With r2SCAN, we obtain for CaLa2ThAs4 (space group P4/mmm) a formation energy per atom of -1.7 eV per atom.